First-principles data

## MnScN (P4/nmm)
r2SCAN meta-GGA results
ΔE_f: -1.41 eV per atom

## Sc3TaN4 (Cmmm), (201) surface
r2SCAN meta-GGA results
ΔE_ads of undissociated NH₃ at the r²SCAN level: -0.71 eV

## Cu₂CdSnS₄(101) (I4̄)
r2SCAN+rVV10 results
surface energy γ: 0.62 J m⁻²

## Sr3Pt2Cu (Pnma)
r2SCAN meta-GGA results
net magnetic moment μ: 0.00 μB per atom

## HfTiN₂ (P4/mmm)
r2SCAN meta-GGA results
shear elastic modulus: 182 GPa
elastic modulus (E): 451 GPa

## Be₂AlCN (P6₃/mmc)
a search for surface states (r2SCAN) results
computed energy range of the band gap covered by surface states: 0.00 eV
computed in-gap extent of occupied surface states above the bulk VBM: 0.00 eV
computed energy depth to which empty surface states extend into the bandgap: 0.00 eV

## As₂Te₂S (R3̄m)
HSE06 hybrid DFT results
computed E_g: 0.95 eV

## NaNi₂Al₂Ge₂SbO₁₂ (R3)
r2SCAN+U results
remark: the magnetic order is undecided
maximum local magnetic moment: 1.70 μB
saturation magnetization: 0.24 T
energy gain of the FM state over the most stable alternative spin configuration: 0.0 meV per magnetic atom

## NiCoN (P4/mmm)
r2SCAN meta-GGA results
calculated density: 7.79 g cm⁻³
decomposition energy ΔE_d (compound minus competing phases): 134 meV/atom
crystal binding energy relative to isolated atoms: 4.61 eV per atom
N(E_F): 0.51 per eV per atom

## KNaBaCu₄O₈ (Amm2)
r2SCAN+U results
compression modulus: 64 GPa

## RuTaO₄ (P4̄2₁m)
r2SCAN meta-GGA results
maximum local magnetic moment: 0.47 μB
saturation magnetization: 0.00 T
energy gain of the FM state over the most stable alternative spin configuration: -12 meV per magnetic atom

## Ru2NbAl (Fm-3m)
r2SCAN meta-GGA results
ΔE_f: -0.75 eV per atom

## MgAl₆Si₄C₉ (C2/c)
HSEsol results
computed direct band gap: 2.07 eV
calculated density: 3.13 g cm⁻³
decomposition energy ΔE_d (compound minus competing phases): 29 meV/atom

## AlTi₃₅N₄₀ (P4mm)
r2SCAN meta-GGA results
net magnetic moment μ: 0.00 μB per atom

## Ru₅Rh₇ (R3̄m)
r2SCAN meta-GGA results
shear elastic modulus: 175 GPa
elastic modulus (E): 441 GPa

## Zr₂RuSb₂ (R3m)
r2SCAN meta-GGA results
ΔE_f: -0.71 eV per atom

## Li₄Mg₂Bi₂Se (P3̄m1)
HSE06 hybrid DFT results
computed direct band gap: 1.54 eV
computed E_g^SOC: 0.81 eV

## Er₆Cu₂Al (Immm)
r2SCAN meta-GGA results
ΔE_f: -0.25 eV per atom

## garnet-type Na₃Fe₃Te₂O₁₂
r2SCAN+U results
ΔE_f: -1.64 eV per atom

## amblygonite (LiAl(PO₄)F)
r2SCAN meta-GGA results
net magnetic moment μ: 0.00 μB per atom

## BiScS₃(0001) (R3c)
r2SCAN meta-GGA results
surface energy γ: 0.55 J m⁻²

## Hf₂SiN₄(310) (Fd3̄m)
GGA-PBEsol results
surface energy γ: 1.44 J m⁻²

## TbB₂C₂ (P4/mbm)
r2SCAN meta-GGA results
remark: 4f moments left out
net magnetic moment μ: 0.00 μB per atom

## MgV₂Si₄O₁₀(OH)F (P1)
r2SCAN+U results
ΔE_f: -2.85 eV per atom